Calculated properties

crystal; symmetry; theory; result
ScCoRu2C; P4/mmm; r²SCAN; "size of the Co NMR quadrupolar coupling C_Q 18.2 MHz; frequency of the uppermost Co NQR line 3.89 MHz; electric field gradient V_zz at Ru 6.98 ×10²¹ V/m²; asymmetry parameter of the electric field gradient at Ru 0.90; size of the Ru NMR quadrupolar coupling C_Q 77.6 MHz; frequency of the uppermost Ru NQR line 20.9 MHz"
Sc3RhB7; #63; r²SCAN; "average Bader volume per Sc atom 9.9 Å3; average Bader volume per Rh atom 13.7 Å3; average Bader volume per B atom 9.8 Å3"